compound & symmetry & system & theory & result \\
\hline
monoclinic Sn$_2$ZrHfS$_8$ & Cm & - & HSE06+D3(BJ) & computed bandgap energy 1.92 eV \\
tetragonal ZnCaN & P4$_2$/mmc & - & SevenNet-l3i5 (machine-learned potential) & lowest optical phonon frequency at Γ (imaginary shown as negative) 57.50 cm^-1 \\
rhombohedral BeLiP & R$\bar{3}$m & - & r2SCAN & reciprocal of the direction-averaged inverse hole effective mass 0.345 mₑ \\
Ag2Ga2SeSTe2 & No. 1 & - & DD-r²SCANH & computed E$_g$^dir 1.583 eV \\
tetragonal WV$_2$ & I4/mmm & using the Nb$_2$W cell parameters & PBEsol & resistivity–mean free path product in the basal plane 5.624 10⁻¹⁶ Ω m²; out-of-plane (c-axis) ρλ product 10.59 10⁻¹⁶ Ω m² \\
orthorhombic Nb$_2$TiSb & Ama2 & - & mBEEF & DOS within ~0.2 eV of E$_F$ 1.123 states/eV per atom \\
Y4AuZn2Al & R-3m & - & HSE06 & DOS within ~0.2 eV of E$_F$ 0.470 states/eV per atom \\
tetragonal RuCs$_2$Br$_5$Cl & I4mm & - & HSE12s & max. atomic spin moment m$_s$ 1.788 μB \\